[r2SCAN meta-GGA] LiScOSe in I-4m2, no. 119: formation energy per atom = -2.49 eV per atom
[r2SCAN meta-GGA] URhSn in P-62m, no. 189: bulk resistivity times mean free path along the axis where the product is largest = 62.0 ×10⁻¹⁶ Ω m²
[r2SCAN meta-GGA] In2SnS4 in Pnma, no. 62: mean Bader atomic volume of indium = 16.4 Å3, mean Bader atomic volume of tin = 23.4 Å3, mean Bader atomic volume of sulfur = 26.7 Å3
[r2SCAN meta-GGA] Y5Rh5Ga in Cmcm, no. 63: Y 4d electron count per atom (filled states) = 1.9, centroid of the occupied Y 4d PDOS (EF = 0) = -2.30 eV, Rh 4d electron count per atom (filled states) = 8.5, centroid of the occupied Rh 4d PDOS (EF = 0) = -2.46 eV, Ga 4s electron count per atom (filled states) = 1.2, centroid of the occupied Ga 4s PDOS (EF = 0) = -7.11 eV
[r2SCAN meta-GGA] AgV2O6 in C2/c, no. 15: mean atomic volume = 14.9 Å³ per atom
[r2SCAN meta-GGA] CaBeOsO5 in C2/c: closest Be–O contact distance = 1.63 angstrom, closest Os–O contact distance = 1.89 angstrom, closest Ca–O contact distance = 2.28 angstrom
[r2SCAN meta-GGA] K2RuBr2F4 in C2/m, no. 12: energy above the hull (EAH) = 25 meV/atom, E_coh = 3.66 eV per atom, crystallographic density Dx = 3.44 g/cm³
[HSE06 hybrid DFT] MgV4O8 in Cm: density of states effective mass of holes = 7.5 m_0, Nv at 300 K = 5.1e+20 per cm³
[r2SCAN+rVV10] CsCu2Cl3 in Cmcm: mean Bader atomic volume of cesium = 36.1 Å3, mean Bader atomic volume of copper = 13.8 Å3, mean Bader atomic volume of chlorine = 28.1 Å3
[r2SCAN meta-GGA] Y7Ni2S2 in Imm2, no. 44: elastic constant C44 = 27.2 GPa, elastic constant C55 = 40.9 GPa, elastic constant C66 = 41.4 GPa
[HSE06 hybrid DFT] ludwigite-type Ni2MnO2(BO3): largest unsigned sphere-projected magnetic moment among manganese sites = 3.37 Bohr magnetons, largest unsigned sphere-projected magnetic moment among nickel sites = 1.72 Bohr magnetons
[r2SCAN meta-GGA] LiCa4F10 in C2/m, no. 12: mean Bader atomic volume of lithium = 3.1 Å3, mean Bader atomic volume of calcium = 11.3 Å3, mean Bader atomic volume of fluorine = 14.1 Å3
[r2SCAN meta-GGA] magnesium peroxide in Pa-3, no. 205: B/G = 1.52, speed of longitudinal sound waves = 8.99 km s⁻¹, S-wave velocity VS = 5.32 km s⁻¹, mean sound speed = 5.89 km s⁻¹, θD = 831 K, minimal lattice thermal conductivity (k_min) = 2.4 W/m·K
[r2SCAN+rVV10] Sr6P3F in Cmc2_1, no. 36: formation energy per atom = -1.51 eV per atom
[HSE06 hybrid DFT] K2Mg3GeAs4 in C222, no. 21: theoretical minimum vertical gap between the valence and conduction bands = 1.48 eV, theoretical band gap with SOC = 1.09 eV
[r2SCAN meta-GGA] HfZrTiNi4As4 in Pm, no. 6: bulk resistivity times mean free path along the axis where the product is largest = 122 ×10⁻¹⁶ Ω m²